Calculated properties

aluminum(III) oxide, recoiling O atom, corundum phase, site bonded to 4 aluminum atoms, 190-atom box at 0 K, one simulation with 24.8 eV transferred to the atom, knock-on in the [-0.77 -0.23 1 0.05] direction, 53° from head-on with a bonded neighbor, initial line of flight missing the oxygen atom 2.5 Å ahead by 0.6 Å; PBEsol on r2SCAN geometries (remark: not checked against measurements); stored defect energy after relaxation: 10.60 eV
carborundum [P6_3mc, #186], recoiling Si atom, polytype 4H, site: one of the inequivalent positions, coordination: 4 C, cell: 192 atoms at 0 K, recoil: ≈3° off a bond axis and away from that neighbor, angle to closest bond direction: 69°, angle to c: 69°, impact parameter: 1.6 Å to C lying 3.2 Å ahead, recoil energy: 24.8 eV, one run; RPBE on r2SCAN geometries (remark: not checked against measurements); stored defect energy after relaxation: 13.93 eV
trisilicon tetranitride, recoiling N atom, β-Si3N4 structure, on a threefold axis, bonded to 3 Si, 182-atom cell at 0 K, kicked along [-0.81 1 -0.19 -0.42], 18° from pointing at a bonded neighbour, on a line that passes 0.6 Å from the Si atom 1.6 Å ahead, one trajectory after a recoil of 32.6 eV; HSE06 on r2SCAN geometries (remark: not checked against measurements); stored defect energy after relaxation: 9.49 eV
aluminium nitride [P6_3mc, #186], recoiling N atom, WZ, 4 bonds to Al, 192-atom cell, 0 K, knock-on ≈3° off [0001], 69° from head-on with a bonded atom, impact parameter b = 0.2 Å to Al 3.1 Å ahead; r2SCAN molecular dynamics (remark: not checked against measurements); total formation energy of the relaxed defects left by a recoil of 74 eV: 9.61 eV